Measurements on NbC (Fm-3m) find a linear thermal expansion coefficient of 6.6 10⁻⁶/K (B1 (NaCl), MC_x). According to DFT (r2SCAN), rock-salt NbC (Fm-3m) has a mean linear CTE at 300 K of 6.7 10⁻⁶/K, an average linear CTE (300–1000 K) of 7.9 10⁻⁶/K, a coefficient of thermal expansion at 300 K in the full quasiharmonic approximation of 7.0 10⁻⁶/K, a thermodynamic Gruneisen parameter (300 K) of 2.21, an isochoric temperature derivative of pressure at 300 K of 6.2 MPa/K and a zero-point volume expansion of 0.58 % of volume. At the DFT (r2SCAN) level, Ca4AsPO (I4mm) shows a powder SHG coefficient of 1.03 pm/V, a largest nonlinear optical coefficient d with fundamental and second harmonic polarised in the same direction of 1.97 pm/V and a Miller's rule coefficient Δ of 0.006 pm/V. According to r²SCAN+U, monoclinic MnVF5 (C2/c) has a Mn root mean square displacement (1D RMSD) at 298 K of 0.096 Å, a V root mean square displacement (1D RMSD) at 298 K of 0.079 Å and a F root mean square displacement (1D RMSD) at 298 K of 0.138 Å. At the r²SCAN+U and HSE06 level, Ni2CrO2(BO3) ludwigite shows a wavenumber of the most intense infrared band of 1226 cm^-1, an intensity of the strongest IR band of 1535 km/mol, an infrared intensity sum of 6698 km/mol and a highest polar LO phonon frequency of 1357 cm^-1. According to DFT (r2SCAN), tetragonal ScNi2Si2 (I4/mmm) has an RMS Fermi speed of 0.45 ×10⁶ m/s, an Allen–Dynes logarithmically averaged phonon energy of 22 meV, a coupling-weighted RMS phonon energy of 29 meV, an electron-phonon coupling constant λ times mean square phonon energy of 290 meV², a phonon energy at 50% of the integrated e-ph coupling strength λ of 22 meV and an energy of the highest-frequency phonon mode of 58 meV. According to r²SCAN+U, monoclinic CuNiP2O7 (C2) has a net magnetic moment μ of 0.00 Bohr magnetons per atom. According to DFT (r2SCAN), tetragonal Ga2TeS2 (I41md) has a n_o of 2.477 and a refractive index for polarisation parallel to the c-axis of 2.402. According to r²SCAN and r²SCAN+rVV10, triclinic C5H12CuIN2S (P-1) has a total (electronic + ionic) dielectric constant of 4.2.